{"compound": "α-Pt₂Si", "method": "HSE", "c33 [GPa]": 292.8, "c44 [GPa]": 68.70, "Voigt-Reuss-Hill Poisson ratio ν_VRH": 0.340, "v_L (polycrystal) [km/s]": 4.750, "transverse sound velocity v_t of the polycrystalline aggregate [km/s]": 2.340, "θ_D^el [K]": 315.0}
{"compound": "CaCuBi", "space_group": "P6₃mc, hexagonal", "system": "substitutional tin impurity at the bismuth site, 1-in-8 replacement", "method": "MACE-MPA-0 (machine-learned potential)", "substitution energy E_sub [eV]": -0.02}
{"compound": "ZnS2C2O6F6", "space_group": "R-3", "system": "sheet, 2 layers", "method": "HSE06+D3", "calculated minimum direct band gap [eV]": 8.333, "direction-averaged hole mass m_h (harmonic mean) [m₀]": 2.058}
{"compound": "Rb₂PdH₆", "space_group": "Fm3̄m, cubic", "method": "HSE", "calculated largest eigenvalue gap in the neighborhood of the Fermi level [eV]": 4.500, "calculated ε(lowest unoccupied) − ε(highest occupied) [eV]": 4.500}
{"compound": "Ti₃Zn₃N", "space_group": "Fd3̄m, cubic", "system": "substitutional tin impurity at the titanium site, 1-in-12 replacement", "method": "GAM", "remark": "doubtful: it includes the strain energy of another functional's geometry", "substitution energy E_sub [eV]": 2.10}
{"compound": "Zn₂CdTe₃", "space_group": "Cmc2₁, orthorhombic", "system": "neutral zinc vacancy defect, relative to the pure elements, supercell of 36 atoms", "method": "r2SCAN+D3(BJ)", "remark": "doubtful: it includes the strain energy of another functional's geometry", "formation energy [eV]": 2.69}
{"compound": "CrIr₂Zn", "space_group": "P4/mmm, tetragonal", "method": "GGA-PBEsol", "density of states within about 0.4 eV of the Fermi energy [states/eV per atom]": 0.723}
{"compound": "Ag₃Sn(101̄0) surface", "space_group": "P6₃/mmc, hexagonal", "system": "d_slab = 10.3 Å", "method": "v2-sregTM", "calculated E_gap [eV]": 0.00, "lab value": "bulk Ag3Sn (Pmmn): band gap = 0 eV (a metal, no gap)"}
{"compound": "CaMgP₂Se₆", "space_group": "R3, rhombohedral", "system": "2D sheet, 1-layer", "method": "HSE06+D3", "cleavage energy E_cl [J/m^2]": 0.18}
{"compound": "Ca10PbSb5", "space_group": "C2/m", "system": "close pair", "method": "DFT-LDA", "remark": "doubtful: the average over energy may be far from the value at the Fermi level itself, and can even change the other way", "density of states within about 0.4 eV of the Fermi energy [states/eV per atom]": 0.312}
{"compound": "Pu2Ni2Sn", "space_group": "P4/mbm", "system": "(100) surface, 3.5 Å film", "method": "GGA-PBEsol", "remark": "not the ground state", "density of states within about 0.2 eV of the Fermi energy [states/eV per atom]": 4.229, "spin polarization near E_F [%]": 87.31, "maximum spin magnetic moment on a single atom [μ_B]": 4.826}
{"compound": "Sc₄InAl₂N₇", "space_group": "Cm, monoclinic", "system": "neutral scandium vacancy defect (site 4 of 4), supercell of 42 atoms", "method": "WC", "remark": "doubtful", "net spin magnetization integrated over the cell [μ_B]": 0.913}
{"compound": "In₇P₆As", "space_group": "R3m, rhombohedral", "system": "substitutional lead impurity at the indium site (site 2 of 7), 1-in-21 replacement", "method": "r2SCAN+rVV10", "remark": "doubtful", "net spin magnetization integrated over the cell [μ_B]": 0.111, "maximum spin magnetic moment on a single atom [μ_B]": 0.018}
{"compound": "HfZr4C5", "space_group": "C2/m", "system": "W substituting for Zr (site 1 of 2), 1 in 12", "method": "r²SCAN", "remark": "doubtful", "substitution energy E_sub [eV]": 1.96}
{"compound": "SbP₅", "space_group": "Cm, monoclinic", "method": "r2SCAN+D3(BJ)", "lattice parameter a [Å]": 13.08, "length of lattice vector b [Å]": 3.500, "unit-cell edge length c [Å]": 5.657}
{"compound": "AuNiSb(110) surface", "space_group": "F4̄3m, cubic", "system": "d_slab = 10.6 Å", "method": "MS-B86bl", "remark": "doubtful: it includes the strain energy of another functional's geometry", "surface formation energy [J/m^2]": 0.92}